Computed values

| Formula | Symmetry | Functional | Result |
|---|---|---|---|
| UCo | I2₁3 | r²SCAN | orientationally averaged coefficient of linear thermal expansion αL at 300 K from fully quasiharmonic r²SCAN calculations 9.3 ppm/K; degree of cancellation of the positive thermal expansivity contribution by negative-γ phonon modes at T = 300 K (r2SCAN meta-GGA) 0.00 % |
| BaLa₂ZnO₅ | I4/mcm | r²SCAN | orientationally averaged coefficient of linear thermal expansion αL at 300 K from fully quasiharmonic r²SCAN calculations 15.2 ppm/K; degree of cancellation of the positive thermal expansivity contribution by negative-γ phonon modes at T = 300 K (r2SCAN meta-GGA) 0.00 %; r2SCAN mismatch in average coefficient of linear thermal expansion at 300 K against a target of 17 × 10⁻⁶/K 3.2 ppm/K |
| Zr₅Fe₂₄ | I4̄3m | r²SCAN | orientationally averaged coefficient of linear thermal expansion αL at 300 K from fully quasiharmonic r²SCAN calculations 9.2 ppm/K; degree of cancellation of the positive thermal expansivity contribution by negative-γ phonon modes at T = 300 K (r2SCAN meta-GGA) 0.00 % |
| ZnBe2Te3 | Cmc21 | r²SCAN | orientationally averaged coefficient of linear thermal expansion αL at 300 K from fully quasiharmonic r²SCAN calculations 9.3 ppm/K; degree of cancellation of the positive thermal expansivity contribution by negative-γ phonon modes at T = 300 K (r2SCAN meta-GGA) 2 % |